DFT (r2SCAN) gives LaAgO2 (lanthanum silver oxide) [#194] (T/K = 300) an intragranular κ_lat along the a axis (grain size 100 nm) of 5.2 W/(m·K), a b-axis lattice thermal conductivity of a single 100 nm grain of 5.2 W/(m·K) and a lattice thermal conductivity κ_L of an individual 100 nm crystallite along the c axis of 7.4 W/(m·K). DFT (r2SCAN) predicts that titanite-type CaSi2O5 [C2/c] (at 600 K) has an intragranular κ_lat along the a axis (grain size 100 nm) of 4.3 W/(m·K), a b-axis lattice thermal conductivity of a single 100 nm grain of 4.7 W/(m·K) and a lattice thermal conductivity κ_L of an individual 100 nm crystallite along the c axis of 5.0 W/(m·K). DFT (r2SCAN) gives Ba2In2O5 (barium indium oxide) [#12] (T/K = 300) an intragranular κ_lat along the a axis (grain size 100 nm) of 2.1 W/(m·K), a b-axis lattice thermal conductivity of a single 100 nm grain of 2.8 W/(m·K) and a lattice thermal conductivity κ_L of an individual 100 nm crystallite along the c axis of 2.0 W/(m·K). DFT (r2SCAN) predicts that hollandite BaRu6O12 [#85] (T/K = 300) (remark: metallic, and in good metals electrons carry most of the heat; the lattice part leaves out scattering by electrons, so may be too high) has an intragranular κ_lat along the a axis (grain size 100 nm) of 2.4 W/(m·K), a b-axis lattice thermal conductivity of a single 100 nm grain of 2.4 W/(m·K) and a lattice thermal conductivity κ_L of an individual 100 nm crystallite along the c axis of 7.2 W/(m·K). DFT (r2SCAN) gives Ti3Pt4Sb4 (titanium platinum antimonide) [#121] (T/K = 300) an intragranular κ_lat along the a axis (grain size 100 nm) of 5.8 W/(m·K), a b-axis lattice thermal conductivity of a single 100 nm grain of 5.8 W/(m·K) and a lattice thermal conductivity κ_L of an individual 100 nm crystallite along the c axis of 5.0 W/(m·K). DFT (r2SCAN) gives MgRu2O6 (magnesium ruthenium oxide) [#136] (T/K = 600) an intragranular κ_lat along the a axis (grain size 100 nm) of 6.3 W/(m·K), a b-axis lattice thermal conductivity of a single 100 nm grain of 6.3 W/(m·K) and a lattice thermal conductivity κ_L of an individual 100 nm crystallite along the c axis of 6.5 W/(m·K). DFT (r2SCAN) gives SrSn(PO4)2 [C2/c] (at 600 K) an intragranular κ_lat along the a axis (grain size 100 nm) of 1.2 W/(m·K), a b-axis lattice thermal conductivity of a single 100 nm grain of 1.9 W/(m·K) and a lattice thermal conductivity κ_L of an individual 100 nm crystallite along the c axis of 1.4 W/(m·K). r2SCAN+rVV10 gives Cd2TeS [#122] (T/K = 300) an intragranular κ_lat along the a axis (grain size 100 nm) of 1.9 W/(m·K), a b-axis lattice thermal conductivity of a single 100 nm grain of 1.9 W/(m·K) and a lattice thermal conductivity κ_L of an individual 100 nm crystallite along the c axis of 1.7 W/(m·K). DFT (r2SCAN) gives KPrO2 (potassium praseodymium oxide) [#166] (T/K = 600) an intragranular κ_lat along the a axis (grain size 100 nm) of 2.9 W/(m·K), a b-axis lattice thermal conductivity of a single 100 nm grain of 2.9 W/(m·K) and a lattice thermal conductivity κ_L of an individual 100 nm crystallite along the c axis of 1.1 W/(m·K). DFT (r2SCAN) predicts that CaTeO4 [Pbcn] (at 300 K) has an intragranular κ_lat along the a axis (grain size 100 nm) of 3.1 W/(m·K), a b-axis lattice thermal conductivity of a single 100 nm grain of 2.5 W/(m·K) and a lattice thermal conductivity κ_L of an individual 100 nm crystallite along the c axis of 4.9 W/(m·K). r2SCAN+rVV10 predicts that InS (indium sulfide) [#166] (T/K = 300) has an intragranular κ_lat along the a axis (grain size 100 nm) of 8.2 W/(m·K), a b-axis lattice thermal conductivity of a single 100 nm grain of 8.2 W/(m·K) and a lattice thermal conductivity κ_L of an individual 100 nm crystallite along the c axis of 0.97 W/(m·K). DFT (r2SCAN) gives Nd2O2Se [P-3m1] (at 600 K) an intragranular κ_lat along the a axis (grain size 100 nm) of 5.2 W/(m·K), a b-axis lattice thermal conductivity of a single 100 nm grain of 5.2 W/(m·K) and a lattice thermal conductivity κ_L of an individual 100 nm crystallite along the c axis of 3.4 W/(m·K). DFT (r2SCAN) gives Cd5OS4 [#119] (T/K = 300) an intragranular κ_lat along the a axis (grain size 100 nm) of 4.1 W/(m·K), a b-axis lattice thermal conductivity of a single 100 nm grain of 4.1 W/(m·K) and a lattice thermal conductivity κ_L of an individual 100 nm crystallite along the c axis of 2.0 W/(m·K). DFT (r2SCAN) predicts that Ba4HfO6 [R-3c] (at 300 K) has an intragranular κ_lat along the a axis (grain size 100 nm) of 1.6 W/(m·K), a b-axis lattice thermal conductivity of a single 100 nm grain of 1.6 W/(m·K) and a lattice thermal conductivity κ_L of an individual 100 nm crystallite along the c axis of 2.5 W/(m·K). r2SCAN+rVV10 predicts that BaCa2Se3 [P-3m1] (at 600 K) has an intragranular κ_lat along the a axis (grain size 100 nm) of 2.1 W/(m·K), a b-axis lattice thermal conductivity of a single 100 nm grain of 2.1 W/(m·K) and a lattice thermal conductivity κ_L of an individual 100 nm crystallite along the c axis of 1.6 W/(m·K). r2SCAN+rVV10 gives Ge3TeSe2 [#156] (T/K = 600) an intragranular κ_lat along the a axis (grain size 100 nm) of 1.2 W/(m·K), a b-axis lattice thermal conductivity of a single 100 nm grain of 1.2 W/(m·K) and a lattice thermal conductivity κ_L of an individual 100 nm crystallite along the c axis of 0.64 W/(m·K).